Ti₆Co₃Al₇ (Pmm2, orthorhombic) (sheared by +2.4% between the [100] and [010] axes) was studied in DFT (PBE), where its calculated band gap equals 0.0 eV.
scandium(III) phosphate (ScPO₄) (I-4, tetragonal) was studied in MACE-MPA-0 (machine-learned potential), where its lowest optical phonon at the zone centre (negative if imaginary) equals 46.46 cm⁻¹.
PdAu (R-3m) was studied in AM05, where its formation energy equals -0.1 eV per atom.
Within PW91, epsilon-tantalum(III) nitride (P-62m, hexagonal) is found to have a density of states at the Fermi level of 0.090 states/eV per atom.